ErSi (Pnma): theory against experiment

### Density
| source | value | notes |
|---|---|---|
| r2SCAN+rVV10 | 7.87 g/cm³ | calculated |
| r2SCAN | 7.8 g/cm³ | calculated |
| measured | 7.874 g/cm³ | FeB type, X-ray |